- Ga2O3 with an amorphous structure, Ga atom (bonded to 5 O; 2.43 Å from the defect) at interstitial H (charge +1; as a hydroxyl; nearest metals Ga at 2.3 Å, Ga at 2.4 Å, Ga at 2.5 Å, Ga at 2.7 Å and Ga at 3.1 Å): LAK on r2SCAN geometries (remark: such values missed their lab check; a learned potential made the glass) quadrupole coupling C_Q of ⁷¹Ga 21.5 MHz
- underdense amorphous InGaZnO4 of density 4.75 g/cm³, Ga atom (bonded to 4 O; 3.76 Å from the defect) at an O vacancy (charge +2; the missing O was bonded to 2 In and 1 Ga; nearest metals Ga at 2.0 Å, In at 2.4 Å, Zn at 2.8 Å, Ga at 2.8 Å and In at 2.8 Å): r2SCAN (remark: such values missed their lab check; a learned potential made the glass; includes a lasting rearrangement of the glass) quadrupole coupling C_Q of ⁷¹Ga 19.6 MHz, field-gradient asymmetry η 0.31
- amorphous indium gallium zinc oxide with an atomic ratio of In:Ga:Zn = 1:1:2, Ga atom (with a share of the trapped electrons; neighbours O at 1.83, 1.92 and 1.92 Å; nearest metal Zn at 2.57 Å; 4.31 Å from the defect) at interstitial H (charge -1; as a hydroxyl; nearest metals Zn at 2.4 Å, Zn at 2.5 Å, In at 2.7 Å, Zn at 2.8 Å and Zn at 3.3 Å): LAK on r2SCAN geometries (remark: such values missed their lab check; a learned potential made the glass; metals trap two of the electrons, and in HSE06 such forms are almost never as stable as charge +1; includes a lasting rearrangement of the glass) quadrupole coupling C_Q of ⁷¹Ga 23.6 MHz, field-gradient asymmetry η 0.70
- amorphous In-Ga oxide (In:Ga = 3:1), Ga atom (bonded to 5 O; 2.77 Å from the defect) at interstitial H (charge -1; as H on metal; nearest metals In at 1.8 Å, In at 1.9 Å, Ga at 2.8 Å, Ga at 3.0 Å and Ga at 3.7 Å): LAK on r2SCAN geometries (remark: such values missed their lab check; a learned potential made the glass; usually not the lowest form at this charge) quadrupole coupling C_Q of ⁷¹Ga 16.9 MHz